DFT results

* cubic AlSb, substitutional As impurity at the Sb site (As_{Sb}), neutral: hybrid DFT (HSE06) distance from As to Al (the 4 nearest Al) 2.52 Å, stretching force constant between As and Al (the 4 nearest Al) 4.6 eV/Å²
* zinc blende AlP (#216), substitutional As impurity at the P site (As_{P}), neutral: DFT (r2SCAN) distance from As to Al (the 4 nearest Al) 2.43 Å, stretching force constant between As and Al (the 4 nearest Al) 6.4 eV/Å²
* wurtzite AlN (P63mc), As on N's site, neutral: DFT (PBEsol) distance from As to Al (the 3 nearest Al) 2.22 Å, stretching force constant between As and Al (the 3 nearest Al) 14.0 eV/Å², distance from As to Al (the 4th nearest Al) 2.27 Å, stretching force constant between As and Al (the 4th nearest Al) 10.8 eV/Å²